Calculated properties

formula & system & functional & remark & VB offset (positive when the SnS2 edge lies above the polar layer's) [eV] & valence-band maximum (VBM) energy of SnS2 aligned to the vacuum beneath the polar layer [eV] & E_CBM(SnS2) − E_CBM(polar layer) [eV] & conduction-band minimum (CBM) energy of SnS2, with the vacuum level below the polar layer set to zero [eV] \\
\hline
monolayer SnS2 on a polar monolayer of α-In2Se3-type Al2Se3 & 1×1 on 1×1 cells, the polar layer strained to fit, the polar layer's dipole towards SnS2, which lies on its fourfold side & rev-vdW-DF2 with spin-orbit coupling & not checked against measurements; rough, as the gap is nearly or fully closed & -1.560 & -7.867 & -1.569 & -6.385 \\